With r²SCAN, we obtain for an In atom (bonded to 5 O; 3.38 Å from the defect) at interstitial H (charge +1; as a hydroxyl; nearest metals Zn at 2.5 Å, In at 2.7 Å, Zn at 2.7 Å, In at 2.8 Å and Ga at 3.1 Å) in non-crystalline In–Ga–Zn oxide with [In]:[Ga]:[Zn] = 2:3:1 (remark: not checked against measurements; a learned potential made the glass; includes a lasting rearrangement of the glass; without the cell's charged background, about 0.2 eV higher per unit of positive charge; with the core hole its sign may differ) an initial-state contribution to the In 1s binding energy shift from the average over In atoms in the defect-free film of -0.13 eV and a ΔEB(In 1s, initial state) with respect to the same site in the defect-free cell of 0.06 eV. Calculations on an In atom (bonded to 6 O; 3.47 Å from the defect) at interstitial H (charge -1; as H on metal; nearest metals In at 1.8 Å, In at 2.0 Å, Zn at 2.9 Å, Zn at 3.1 Å and In at 3.4 Å) in a-InZnO (In:Zn = 2:1) with r²SCAN (remark: not checked against measurements; a learned potential made the glass; usually not the lowest form at this charge; without the cell's charged background, about 0.2 eV higher per unit of positive charge; with the core hole its sign may differ) yield an initial-state contribution to the In 1s binding energy shift from the average over In atoms in the defect-free film of -0.41 eV and a ΔEB(In 1s, initial state) with respect to the same site in the defect-free cell of -0.15 eV. Calculations on an In atom (with a share of the trapped electrons; neighbours O at 2.13, 2.13, 2.23 and 2.33 Å; nearest metal In at 2.85 Å; 3.5 Å from the defect) at interstitial H (charge -1; as a hydroxyl; nearest metals Zn at 2.5 Å, In at 2.6 Å, In at 2.9 Å, In at 2.9 Å and In at 3.0 Å) in a-InZnO (In:Zn = 5:1) with r²SCAN (remark: not checked against measurements; a learned potential made the glass; it may ionize in a larger cell; metals trap two of the electrons, and in HSE06 such forms are almost never as stable as charge +1; without the cell's charged background, about 0.2 eV higher per unit of positive charge; with the core hole its sign may differ) yield an initial-state contribution to the In 1s binding energy shift from the average over In atoms in the defect-free film of 0.45 eV and a ΔEB(In 1s, initial state) with respect to the same site in the defect-free cell of 0.20 eV. Calculations on an In atom (bonded to 5 O; 3.61 Å from the defect) at an O vacancy (charge 0; the missing O was bonded to 1 In and 2 Ga; nearest metals In at 1.8 Å, Ga at 1.8 Å, Ga at 2.7 Å, Ga at 3.0 Å and In at 3.6 Å) in a-InGaO (In:Ga = 2:1) with r²SCAN (remark: not checked against measurements; a learned potential made the glass; the structure isn't a minimum in HSE06; it may ionize in a larger cell; with the core hole its sign may differ) yield an initial-state contribution to the In 1s binding energy shift from the average over In atoms in the defect-free film of -0.42 eV and a ΔEB(In 1s, initial state) with respect to the same site in the defect-free cell of 0.01 eV. With r²SCAN, we obtain for an In atom (bonded to 6 O; 3.07 Å from the defect) at interstitial H (charge -1; as H on metal; nearest metals Ga at 1.6 Å, In at 2.0 Å, In at 3.1 Å, In at 3.3 Å and In at 3.4 Å) in non-crystalline In–Ga–Zn oxide with [In]:[Ga]:[Zn] = 4:1:1 (remark: not checked against measurements; a learned potential made the glass; usually not the lowest form at this charge; includes a lasting rearrangement of the glass; without the cell's charged background, about 0.2 eV higher per unit of positive charge; with the core hole its sign may differ) an initial-state contribution to the In 1s binding energy shift from the average over In atoms in the defect-free film of -0.10 eV and a ΔEB(In 1s, initial state) with respect to the same site in the defect-free cell of 0.22 eV. Calculations on an In atom (bonded to 5 O; to 6 O without the defect; 2.56 Å from the defect) at an O vacancy holding two H (charge +2; as one H on metal and a hydroxyl; the missing O was bonded to 3 In and 1 Zn; nearest metals In at 2.1 Å, In at 2.1 Å, Zn at 2.5 Å, In at 2.6 Å and Zn at 3.2 Å) in non-crystalline In–Ga–Zn oxide with [In]:[Ga]:[Zn] = 2:1:3 with r²SCAN (remark: not checked against measurements; a learned potential made the glass; without the cell's charged background, about 0.2 eV higher per unit of positive charge; with the core hole its sign may differ) yield an initial-state contribution to the In 1s binding energy shift from the average over In atoms in the defect-free film of 0.71 eV and a ΔEB(In 1s, initial state) with respect to the same site in the defect-free cell of 0.62 eV. With r²SCAN, we obtain for an In atom (bonded to 5 O and 1 H; to 6 O without the defect; 2.00 Å from the defect) at an O vacancy holding two H (charge +2; as one H on metal and a hydroxyl; the missing O was bonded to 4 In; nearest metals In at 2.1 Å, In at 2.1 Å, In at 2.4 Å, In at 2.6 Å and In at 3.5 Å) in a-In2O3 (remark: not checked against measurements; a learned potential made the glass; without the cell's charged background, about 0.2 eV higher per unit of positive charge; with the core hole its sign may differ) an initial-state contribution to the In 1s binding energy shift from the average over In atoms in the defect-free film of 0.49 eV and a ΔEB(In 1s, initial state) with respect to the same site in the defect-free cell of 0.79 eV.